{"formula": "PbSe", "case": "2D sheet, +1% uniaxial strain in its plane, at right angles to a shortest lattice vector, other dimensions held", "xc": "rVV10", "electron affinity [eV]": 3.5}
{"formula": "BN", "case": "2D sheet", "xc": "LAK", "electron affinity [eV]": 1.0}
{"formula": "Bi2Te3", "case": "2D sheet, -1% biaxial strain in its plane", "xc": "PBE+D3(BJ)", "electron affinity [eV]": 4.2}
{"formula": "AlP", "case": "2D sheet", "xc": "GGA-PBE", "electron affinity [eV]": 3.0}
{"formula": "InTeI", "case": "2D sheet, +0.75% uniaxial strain along a shortest lattice vector", "xc": "HSE06@PBE", "electron affinity [eV]": 4.0}
{"formula": "MoS2", "case": "2D sheet, +1% uniaxial strain in its plane, at right angles to a shortest lattice vector", "xc": "GGA-PBE", "electron affinity [eV]": 4.3}
{"formula": "WO2", "case": "2D sheet", "xc": "HSE06@PBE", "electron affinity [eV]": 4.6}
{"formula": "As2SeTe2", "case": "2D sheet, on the lattice of Sb2SeTe2", "xc": "BLYP", "electron affinity [eV]": 4.8}
{"formula": "WTe2", "case": "2D sheet", "xc": "GGA-PBEsol", "electron affinity [eV]": 3.6}
{"formula": "BiInSe2Te", "case": "sheet, +0.5% biaxial strain in its plane", "xc": "PBE0@PBE", "remark": "doubtful", "electron affinity [eV]": 4.3}
{"formula": "ZrSn3S4Se4", "case": "2D sheet", "xc": "HSE06@PBE", "remark": "doubtful", "electron affinity [eV]": 5.5}
{"formula": "ordered In0.75Ga0.25Se0.75S0.25", "case": "2D sheet, -0.75% biaxial strain in its plane", "xc": "r²SCAN", "remark": "doubtful", "electron affinity [eV]": 4.2}